1. YScV2O8 (I-4), +1.5% biaxial strain in the (001) plane: HSE06 hybrid DFT calculated electronic band gap 4.05 eV
2. MoWTi2Si4 (Pmm2, no. 25): DFT (PBEsol) calculated electronic band gap 0.00 eV
3. Ir6SiGe (I-42m), +0.75% uniaxial strain along [001]: DFT (PBEsol) calculated electronic band gap 0.00 eV
4. Pt2CdCu (P4mm, no. 99), on the lattice of Pt2AuCu: rev-vdW-DF2 calculated electronic band gap 0.00 eV